Calculated properties

At the VASP (PBE+U) level, Zn in Al2Ga34N36 shows an activation energy for hole capture of 0.0514 eV and a PL emission energy of 2.51 eV.
According to HSE06 configuration-coordinate curves (equal parabolas), with PBE+U band edges corrected to HSE06, the Li–O complex in GaN has an activation energy for hole capture of 0.113 eV.
At the HSE06 configuration-coordinate curves (equal parabolas), with PBE+U band edges corrected to HSE06 level, Al₃Ga₃₃N₃₆ doped with barium shows an activation energy for hole capture of 0.459 eV.
At the HSE06 configuration-coordinate curves (equal parabolas), with PBE+U band edges corrected to HSE06 level, Al₁₂Ga₂₀In₄N₃₆ doped with mercury shows an activation energy for hole capture of 0.408 eV.
According to VASP (HSE06 on PBE+U geometries), Zn in Al12Ga24N36 has an activation energy for hole capture of 0.0660 eV and a log10 of the hole-capture rate coefficient of -5.33 cm³/s.
According to VASP (PBE+U), the Hg–O complex in Ga₃₁In₅N₃₆ has an activation energy for hole capture of 0.00180 eV, a PL emission energy of 2.11 eV and a radiative Cn of 1.90 10⁻¹³ cm³/s.
At the VASP (HSE06 on PBE+U geometries) level, Al₆Ga₃₀N₃₆ doped with mercury shows an activation energy for hole capture of 0.695 eV and a radiative Cn of 0.335 10⁻¹³ cm³/s.
At the VASP (PBE+U) level, GaN doped with mercury shows an activation energy for hole capture of 0.427 eV.
According to HSE06 configuration-coordinate curves (equal parabolas), with PBE+U band edges corrected to HSE06, the C–Ge complex in Ga₃₀In₆N₃₆ has an activation energy for hole capture of 0.00864 eV.